Calculated properties

Crystal & Space group & Case & Functional & Remark & Result \\
\hline
amorphous gallium zinc oxide with an atomic Ga:Zn ratio of 1:1 & - & O atom (bonded to 2 Ga and 1 Zn at 1.82 to 2.18 Å), quenched sample no. 3, free of defects & r2SCAN with semicore states & such values missed their lab check; a learned potential made the glass & nuclear quadrupole coupling constant C_Q of ¹⁷O 3.93 MHz \\
subsurface interstitial F under the Co/Si-terminated CoSi(100) surface & - & the most weakly bound atom of an adsorbed layer of 5.1 F atoms/nm² (4 per cell), with the others left on the surface, most stable site 2.15 to 4.3 Å deep & BEEF-vdW on rescaled rev-vdW-DF2 geometries & the same calculation in rev-vdW-DF2 missed its lab check on pure metals; metastable, as a structure with a displaced host atom lies lower & energy relative to adsorbed F 5.66 eV \\
the second transition state in the aqueous cleavage of the Si-Ge bond of SiH2(GeH3)-GeH3 (a cluster model of SiGe) by water & - & 2 further explicit waters, in pure water, direct path with no adduct; at this point: 2 H transfers & B3LYP-D4/C-PCM & - & r(Si–Ge_leaving) 4.254 angstrom; modulus of the imaginary frequency ω_i 849 cm⁻¹ \\
InGaZnO4 & P2/m & W on In's site next to interstitial F, with its cations ordered, on the In site with 6 O neighbours at a mean 2.19 Å, net spin 0 μB at charge +2 and 1 μB at charge +1, in a metastable form at charge +1 & r2SCAN meta-GGA & from an extrapolated curve; such values missed their lab check & relaxation energy in charge state +1, from the equilibrium geometry of charge state +2 0.84 eV; dimensionless Huang–Rhys coupling constant S for the defect relaxing in charge state +1 from its charge +2 geometry 24 \\
hexagonal gallium nitride & - & V_Ga–Ca_Ga pair, total magnetic moment 2 μB for q = -2 and 1 μB for q = -3 & HSE06 hybrid DFT & one charge is never the lowest (negative U); the pair isn't bound at some charges & generalized coordinate change ΔQ, charge states -2/-3 1.69 amu^½ Å; maximum displacement of any atom between the q = -2 and q = -3 geometries 0.11 angstrom \\
RhAl (rhodium aluminide) & #221 & vacancy-mediated vanadium diffusion, on the Al sublattice, in a pair with one Al vacancy & r2SCAN meta-GGA & not checked against measurements; activation energies built on it missed their lab check & 3D migration barrier 2.80 eV; E_saddle,max (solute hops) − E_min (solute–vacancy pair) 2.80 eV \\
amorphous indium zinc oxide with an atomic In:Zn ratio of 5:1 & - & In atom (bonded to 6 O at 2.11 to 2.29 Å), quenched sample no. 6, free of defects & r2SCAN with semicore states & such values missed their lab check, which had only other elements; a learned potential made the glass & quadrupole coupling constant C_Q of ¹¹⁵In -196 MHz \\
amorphous In-Ga-Zn-O (In:Ga:Zn = 1:3:6) & - & O atom (of a hydroxyl; neighbours Zn at 1.95 Å (which has 3 O), Zn at 2.00 Å (4 O), Zn at 2.22 Å (5 O); H at 0.976 Å; 0.98 Å from the defect) at interstitial H (charge -1; as a hydroxyl; nearest metals Zn at 2.4 Å, Ga at 2.4 Å, Zn at 2.5 Å, Zn at 2.6 Å and Ga at 2.6 Å) & HSE06 on r2SCAN geometries & such values missed their lab check; a learned potential made the glass; metals trap two of the electrons, and in HSE06 such forms are almost never as stable as charge +1; includes a lasting rearrangement of the glass & nuclear quadrupole coupling constant C_Q of ¹⁷O -5.82 MHz; quadrupole asymmetry parameter η 0.22 \\
Zn(C2H5)2 adsorbed on Mo(110) already carrying 5.3 Br adatoms per square nanometre & - & lateral cell area: 1.12 nm² & rev-vdW-DF2 & the layer rearranges into a higher form than its reference, and a lower one may exist & shortest Zn–Mo bond length between adsorbate and surface 2.64 angstrom; longest intra-adsorbate Zn-C bond length 2.03 angstrom; r(C–C) within the adsorbate 1.53 angstrom \\
zincblende silicon carbide & - & Mn_Si center, 3C polytype, charge 0, spin 3/2, about Cs symmetry, nucleus: Si with 4 C at 1.88 to 1.89 Å, 3.08 Å from the atom with the most spin, mean of 2 alike & r2SCAN on HSE06 geometries & the isotropic part lacks core polarization & ²⁹Si isotropic hyperfine coupling constant -10.0 MHz; A_dip(²⁹Si) (A∥ = A_iso + 2A_dip) -0.75 MHz \\
adsorbed Ta4 cluster on an α-cristobalite SiO2(101) slab with areal densities of 2.4 nm⁻² for OSi(CH3)3 and 2.4 nm⁻² for OH & - & minimum-energy configuration found, non-reacted with the surface & HSE06+D3(BJ)//r2SCAN+rVV10 & the same calculation in r2SCAN+rVV10 missed its lab check; an atom lies within the surface; may include a change of the surface itself; includes the cost of raising sunken adatoms to the surface; rests on an intact structure that is metastable against reacting with the surface & binding energy per atom relative to isolated adatoms (positive = bound) 3.39 eV \\
Al(C2H5)3/Al-terminated RuAl(100) with an Cl precoverage of 5.6 nm⁻² & - & lateral cell area: 1.07 nm² & optB88-vdW//rev-vdW-DF2 & the same calculation in rev-vdW-DF2 missed its lab check on clean surfaces; the search may have missed a lower arrangement of the layer; it binds differently on the clean surface & adsorption energy difference from the bare surface (positive if weaker) -0.24 eV \\
amorphous In-Ga-Zn-O (In:Ga:Zn = 3:2:1) & - & O atom (of a hydroxyl; neighbours Zn at 1.97 Å (which has 5 O), Zn at 2.16 Å (4 O), In at 2.22 Å (6 O); H at 0.984 Å; 0.98 Å from the defect) at interstitial H (charge +1; as a hydroxyl; nearest metals Zn at 2.4 Å, In at 2.5 Å, Zn at 2.5 Å, Ga at 2.6 Å and Zn at 2.7 Å), convolved with a 1 eV broadening function, energies calibrated on the observed peak of ZnO & r2SCAN with half a core hole & such values missed their lab check; a learned potential made the glass & O K-edge XANES onset energy at σ = 0.25 Mb 533.91 eV; intensity-weighted mean energy of the O K-edge absorption (528–548 eV) 540.12 eV; energy of the sole O K-edge XANES peak 539.2 eV \\
Ga2O3 (amorphous) & - & Ga atom (bonded to 5 O; 2.48 Å from the defect) at interstitial H (charge -1; as a hydroxyl; nearest metals Ga at 2.5 Å, Ga at 2.6 Å, Ga at 2.9 Å, Ga at 3.2 Å and Ga at 3.2 Å) & HSE06 on r2SCAN geometries & such values missed their lab check; a learned potential made the glass; it may ionize in a larger cell; metals trap two of the electrons & ⁷¹Ga quadrupolar coupling constant C_Q -24.3 MHz \\
wurtzite zinc oxide & - & V_Zn–N_O pair, total spin moment of 0 μB in the +3 charge state and 1 μB in the +2 charge state, with a metastable structure in the +2 charge state & HSE06 + one-dimensional multiphonon theory & it has rearranged away from the named sites; the same atoms are lower as another defect; one charge is never the lowest (negative U); from an extrapolated curve; such values missed their lab check badly, and real capture can be far faster & direct multiphonon-emission cross section for conduction-band electron capture at room temperature, q = +3 1.7e-14 cm²; direct multiphonon-emission cross section for conduction-band electron capture at 150 K, q = +3 3.6e-14 cm²; direct multiphonon-emission cross section for conduction-band electron capture at 450 K, q = +3 1.1e-14 cm²; C_n (300 K, direct multiphonon capture, defect charge q = +3 before capture) 4e-07 cm³/s; E_a of the electron capture cross section around 300 K, defect initially in charge state +3 -0.03 eV \\
gas-phase reaction SiH2Cl2 + CH3C(O)OH → SiH2ClOC(CH3)(O) + HCl & - & - & CCSD(T)//ωB97X-D3(BJ) & - & enthalpy change from reactants to products at 298 K -2.4 kJ/mol \\
Mg adatom on bare NiAl(110) & - & - & transition-state theory on r2SCAN+rVV10 & this method missed its lab check on barriers & surface-diffusion hop rate per path, second-lowest-barrier direction, 25 °C 670 s⁻¹; surface-diffusion hop rate per path, second-lowest-barrier direction, 100 °C 60000 s⁻¹; surface-diffusion hop rate per path, second-lowest-barrier direction, 250 °C 1e+07 s⁻¹; surface-diffusion hop rate per path, second-lowest-barrier direction, 400 °C 1.8e+08 s⁻¹ \\
α-aluminum oxide & #167 & Os_Al center, charge +1, spin 1, about C1 symmetry, nucleus: Os with 6 O at 1.94 to 2.02 Å, part of the defect and with the most spin & PBEsol on HSE06 geometries & not fully relaxed & local spin population from Voronoi analysis 1.367 electrons \\
adsorbed Al(C2H5)3 on the Al/Cu-terminated (001) facet of the η2 phase of CuAl (lattice parameters a > c > b) & - & - & r2SCAN+rVV10//rev-vdW-DF2 & the same calculation in rev-vdW-DF2 missed its lab check; some starts fell apart, so it may be short-lived & adsorbate binding energy (negative = attractive) -1.74 eV; formation energy relative to Al(s), CH4(g) and H2(g) 3.14 eV \\
[GeF2(H2O)](aq) & - & singlet, trigonal-pyramidal structure & ωB97M-V/SMD//B3LYP-D4 with no outer waters & - & Wiberg bond order of the Ge–F bond 0.62; germanium–water Wiberg bond order (WBO) 0.39 \\
HfO2 (polar orthorhombic, No. 29) doped with Y on 3.12% of cation sites and H on 1.56% of anion sites & - & stress-free, single Hf31YO63H special quasirandom structure, collective polarization reversal through the Pbcm intermediate with oxygen crossing the cation planes & DFT-LDA & not checked against measurements & energy barrier for polarization reversal 162.7 meV per formula unit; energy difference between the reversed and initial states at fixed dopant positions -0.1 meV per formula unit; P_s = ΔP/2 along the c axis 66.9 μC/cm² \\
N occupying a lattice site of Si with additional H near the interface between a film of Si3N4 and its Si(001) substrate & - & in the silicon, 4.3 Å away from interface 1 & HISS & one site in one model; a metastable level in HSE06; the passivant doesn't stay bonded at the defect; the same calculation in HSE06 missed its lab check & +1/0 trap level above the silicon valence band edge 0.27 eV \\
C-type yttria & - & Zr_Y–Ge_Y pair, charge +1, spin 1/2, on the Y site with 6 O at a mean 2.28 Å and the Y site with 6 O at a mean 2.28 Å, about C1 symmetry, nucleus: O with 1 Ge at 1.85 Å and 3 Y at 2.34 to 2.52 Å, 1.85 Å from the atom with the most spin & HSE06 hybrid DFT & this charge is never the stable one & p-orbital spin population in the atom's PAW sphere 0.063 electrons \\
cubic zinc-blende GaN with 16.7% of the cations substituted by Mg and 8.33% by Ta & - & fully relaxed Ga36Mg8Ta4N48 supercell, one special quasi-random structure & r2SCAN meta-GGA & not checked against measurements & energy above the wurtzite phase 80.7 meV per formula unit \\
Cl/Cu(111) at a coverage of 6.1 atoms/nm² & - & recoil ejection of CuCl from the surface, outward normal recoil on the CuCl moiety as a whole, bridging ligands shared with neighbours included, surface coordination 9 Cu-Cu/2 Cl-Cu, Cu 1.86 Å down from the highest atom, 0.66 nm² surface cell, 0 K, 6.766 eV, one trajectory & r2SCAN molecular dynamics & - & CuCl restoring force (t = 125.63 fs) 0.71 eV/Å; CuCl restoring force (t = 147.58 fs) 0.86 eV/Å; CuCl restoring force (t = 176.81 fs) 0.98 eV/Å; CuCl restoring force (t = 203.26 fs) 1.12 eV/Å; CuCl restoring force (t = 243.45 fs) 0.54 eV/Å; CuCl restoring force (t = 292.35 fs) 0.19 eV/Å \\
5-coordinated surface site of ScF3 (100) & - & ligand transfer F* + SiHCl(CH3)2 → Cl* + SiHF(CH3)2, which hands Cl to a top Sc atom (originally bonded to 5 F), A = 1.62 nm² per surface cell & RPBE//r2SCAN+rVV10 & not checked against measurements & adsorption energy E_ads prior to reaction, with negative values for exothermic adsorption 0.01 eV; ΔE_rxn (separated reactants → separated products) -0.01 eV; reaction energy to the adsorbed products, referenced to the separated reactants, excluding desorption 0.11 eV; desorption energy (E_des) of the gas-phase product -0.12 eV \\
rupture of the Si–N linkage of the SiF2-NH moiety in a ring-shaped silicon nitride model cluster, SiF2NH(SiH2NH)3, by the HF2⁻ ion in water & - & extra explicit waters: 3, etchant: 1 M, mechanism: associative & ωB97M-V/C-PCM//B3LYP-D4 & this method missed its lab check; the change with temperature is unreliable; ωB97M-V's Si-N barriers are far below those from measured etch rates & log10 of the per-bond transition state theory rate in s⁻¹ at 80 °C in 1 M etchant 5.6 \\
monoclinic zirconium dioxide & - & O_i–Si_Zr pair, charge +1, spin 1/2, about C1 symmetry, nucleus: O with 1 O at 1.32 Å, 1 Si at 1.85 Å and 1 Zr at 2.71 Å, part of the defect and with the most spin & PBEsol on HSE06 geometries & the sign means little, as η is near 1 & e²qQ/h for ¹⁷O 10.6 MHz \\
clean silicon (111) surface with its 2×2 adatom–rest-atom reconstruction & - & surface Si atom (bonded to 3 Si; 1.1 Å below the adsorbate-free surface's top heavy atom) beside intact adsorbed acetic acid, θ = 0.65 nm⁻² & HSE06 ΔSCF on r2SCAN+rVV10 geometries & the real surface's full reconstruction is left out; at best metastable, as a reacted form is lower; a bond of the surface opens & binding energy E_b of the silicon 2p3/2 level with respect to the vacuum level of the surface without adsorbates (calibrated to one measured line) 103.25 eV; binding energy offset of the silicon 2p3/2 photoemission peak from the substrate's own peak -0.85 eV \\
an extra Ti atom in amorphous AlN & - & charge +4, Fermi level at mid-gap, mean over cells' lowest sites & r2SCAN+rVV10 on r2SCAN geometries & not checked against measurements; a learned potential made the glass & solution energy referenced to bulk Ti 1.56 eV; E_sol (ref. free Ti atom) -3.31 eV \\
reaction Ir(C2H4)2(Cp)* → Ir(C2H4)(Cp)* + C2H4* on Ir(111) precovered with 7.4 O per nm² & - & lateral cell area: 1.61 nm² & harmonic transition-state theory on optB88-vdW//rev-vdW-DF2 & the same calculation in rev-vdW-DF2 missed its lab check on clean surfaces' barriers; the barrier may be far too high, as the path may not begin at the reactant's lowest pose; any barrier to entering the layer is left out; DFT didn't follow the whole path; may be too fast, as any rise to the separated fragments isn't counted & log₁₀ of the reaction probability per gas-surface collision at 300 °C, without blocking by the layer -1.9 \\
first transition state for cleavage of the Si–O bond in the SiO2 cluster model SiF3-OSi(OH)3 by HF2⁻ in aqueous solution & - & no further explicit waters, etchant at 1 mol/L, associative path; at this point: Si-F forms and H transfer & B3LYP-D4/C-PCM & - & r(Si–O_leaving) 1.587 angstrom; modulus of the imaginary frequency ω_i 87 cm⁻¹; interatomic distance r(Si-F) for the developing bond 2.434 angstrom; ∠(forming bond, bond to LG) 82 ° \\